DFT results

Q: What does r2SCAN ΔSCF on r2SCAN+rVV10 geometries give for a surface Ti atom (bonded to 5 N, and to O of the adsorbate; 0.1 Å below the adsorbate-free surface's top heavy atom) beside intact adsorbed H2O2 on bare TiN(100) (coverage 0.86 per nm²) (remark: its lab check passed, but had no case like this; its calibration, in a metal, may not carry over; at best metastable, as a reacted form is lower)?
A: The core-level Ti 2p3/2 binding energy (from the Fermi level, calibrated to one measured line) is 454.83 eV.

Task: estimate the HSE06 ΔSCF on r2SCAN geometries result for an In atom (with a share of the trapped electrons; neighbours O at 2.12, 2.23, 2.38 and 2.51 Å; nearest metal Zn at 2.80 Å; 2.46 Å from the defect) at interstitial H (charge -1; as a hydroxyl; nearest metals Ga at 2.4 Å, In at 2.5 Å, Zn at 2.6 Å, In at 2.7 Å and Zn at 2.7 Å) in a-InGaZnO4 model prepared by cooling at 270 K/ps (remark: not checked against measurements; a learned potential made the glass; it may ionize in a larger cell; metals trap two of the electrons, and in HSE06 such forms are almost never as stable as charge +1; includes a lasting rearrangement of the glass; without the cell's charged background, about 0.2 eV higher per unit of positive charge).
Answer: core-level In 3d binding-energy shift (relative to its element's mean in the defect-free film) -0.75 eV

Q: What does DLPNO-CCSD(T)/CBS//B3LYP-D4 plus ωB97M-V/SMD solvation give for the solution-phase reaction HCl + Zn(OH)(OGa(OH)2(H2O))(H2O)2 → Ga(OH)3(H2O) + ZnCl(OH)(H2O)2 (H2O solvent) (in pure water, 1 M undissociated molecules, continuum solvation only) (remark: checked against only a few measurements)?
A: The Gibbs energy of reaction at 25 °C is -43.0 kJ/mol.

Q: What does r2SCAN+rVV10 give for Sr3Ti2O7:La,Sc (RP structure, 2 La_Sr and 2 Sc_Ti per 2 f.u.) (lowest-energy config. found, stress = 0, SG P-1) (remark: not checked against measurements)?
A: The effective coordination number of La is 6.8, the largest displacement of La from its ideal site is 0.11 Å, the mean bond length of Ti is 1.953 Å, the shortest bond of Ti is 1.909 Å, the effective coordination number of Ti is 5.9 and the largest displacement of Ti from its ideal site is 0.04 Å.

Q: What does r2SCAN+rVV10 give for tetragonal (P42/nmc) ZrO2 with Te on 12.5% of the cation sites (stress-free, one quasi-random Zr28Te4O64 cell)?
A: The volume per cation site is 34.65 Å³.

Q: What does ωB97X-D3(BJ) give for the transition state of the gas-phase reaction MoO2Br2 + cyclo[OSiH2OSiH2OSiH2] → MoO2(OSiH2OSiH2OSiH2Br)Br (singlet path; second reactant: a molecular model of a siloxane ring of three Si; surface modeled: silica)?
A: The magnitude of the imaginary frequency is 64 cm-1 and the total Hirshfeld charge on the first reactant's atoms is 0.07 e.

Task: estimate the transition-state theory on r2SCAN+rVV10 result for the reaction Ru(tmm)(CO)3 → Ru(CO)3* + tmm* (Ru(tmm)(CO)3 = tricarbonyl(trimethylenemethane)ruthenium) at a full inhibitor layer of butanethiol (bound by BuSH → C4H9S* + H*; 5.1 per nm²) on bare C54 TiSi2(001) surface (supercell area 1.57 nm², p_gas = 10 Pa) (remark: not checked against measurements; a surface atom is drawn up, over an unknown barrier; from a constrained structure, not a true saddle; its electronic state is in doubt; other bonds change too; the slab has a lower form; with estimated vibrations).
Answer: Arrhenius activation energy of the reaction from the adsorbed state (250 °C) 3.70 eV, log10 of the prefactor of the reaction from the adsorbed state in s⁻¹ (250 °C) 11.4, log10 of the rate constant of the reaction from the adsorbed state in s⁻¹ (250 °C) -24.3 and log10 of the reaction probability per collision (250 °C) -38.8

Task: estimate the r2SCAN ΔSCF on r2SCAN+rVV10 geometries result for a surface O atom (bonded to Ga, and to Si of the adsorbate; 0.1 Å above the adsorbate-free surface's top heavy atom) beside the adsorbed product of the step O-H* + SiMe3(NMe2) → O-SiMe3* + HNMe2 on GaN(0001) with OH (θ = 3/4) and H2O (θ = 1/4) coadsorbed on separate top-layer Ga atoms (surface coverage 0.95 nm⁻²) (remark: its lab check passed, but had no case like this; the slab has an unscreened polarization field; the surface is metastable, as it has a lower form; the slab's own field lowers the top's lines by roughly 0.2 eV against the substrate's; the product may have lower forms).
Answer: core-level O 1s binding energy (from the vacuum level of the adsorbate-free surface, calibrated to one measured line) 535.31 eV